| formula | symmetry | system | method | density of states within about 0.2 eV of the Fermi level [states/eV per atom] | energy relative to the unstrained cell [meV/atom] | mean in-plane stress, positive in tension [GPa] |
|---|---|---|---|---|---|---|
| BaFe2P2 | I4/mmm, #139 | -3% biaxial strain parallel to (100), zero out-of-plane strain | GGA-PBEsol | 0.493 | 24.02 | -7.721 |